Compound & Space group & Method & Result \\
\hline
Ca₂Ag₂RbF₇ & C2/m & r²SCAN & mean Bader charge (Rb) 0.91 e; mean Bader charge (Ag) 0.74 e; mean Bader charge (Ca) 1.67 e; mean Bader charge (F) -0.82 e \\
Al₃Cr₄Ta₂C₃ & C2/c & r²SCAN & mean Bader charge (Ta) 1.31 e; mean Bader charge (Cr) 0.40 e; mean Bader charge (Al) 0.32 e; mean Bader charge (C) -1.68 e \\
La4ZnAl3 & R-3m & r²SCAN & mean Bader charge (La) 1.11 e; mean Bader charge (Zn) -0.93 e; mean Bader charge (Al) -1.17 e \\
Hf5TiFe6 & Immm & r²SCAN & mean Bader charge (Hf) 1.29 e; mean Bader charge (Ti) 1.31 e; mean Bader charge (Fe) -1.29 e \\
In₂ScY₆ & C2/m & r²SCAN & mean Bader charge (Y) 0.54 e; mean Bader charge (Sc) 0.79 e; mean Bader charge (In) -2.01 e \\
Au₄PdBa₅ & P4/mmm & r²SCAN & mean Bader charge (Ba) 1.22 e; mean Bader charge (Pd) -1.26 e; mean Bader charge (Au) -1.21 e \\
PtPd₃Fe₂ & Cmcm & r²SCAN & mean Bader charge (Fe) 0.81 e; mean Bader charge (Pd) -0.30 e; mean Bader charge (Pt) -0.71 e \\
YCu2Zn & Pnma & r²SCAN & mean Bader charge (Y) 1.64 e; mean Bader charge (Cu) -0.63 e; mean Bader charge (Zn) -0.37 e \\
Cs₃ClF₂ & P3̄m1 & r²SCAN+rVV10 & mean Bader charge (Cs) 0.87 e; mean Bader charge (Cl) -0.84 e; mean Bader charge (F) -0.89 e \\
Ga₂NiSr₃ & Pnma & r²SCAN & mean Bader charge (Sr) 1.24 e; mean Bader charge (Ni) -1.01 e; mean Bader charge (Ga) -1.35 e \\
GdPd2Cd & P63/mmc & r²SCAN & mean Bader charge (Gd) 1.63 e; mean Bader charge (Pd) -0.88 e; mean Bader charge (Cd) 0.13 e \\
Pt9Cu2Zn & P4/mmm & r²SCAN & mean Bader charge (Pt) -0.21 e; mean Bader charge (Cu) 0.51 e; mean Bader charge (Zn) 0.83 e \\
ThCr2Si2-type Co₂NdSi₂ & - & r²SCAN & mean Bader charge (Nd) 1.54 e; mean Bader charge (Co) -0.57 e; mean Bader charge (Si) -0.20 e \\
InMoRh₂ & P4/mmm & r²SCAN & mean Bader charge (Rh) -0.66 e; mean Bader charge (Mo) 0.80 e; mean Bader charge (In) 0.53 e \\
NiBaSi₃ & Cmcm & r²SCAN & mean Bader charge (Ba) 1.19 e; mean Bader charge (Ni) -0.65 e; mean Bader charge (Si) -0.18 e \\
Cr₃₀U₂P₁₉ & P6̄ & r²SCAN & mean Bader charge (U) 1.43 e; mean Bader charge (Cr) 0.76 e; mean Bader charge (P) -1.35 e \\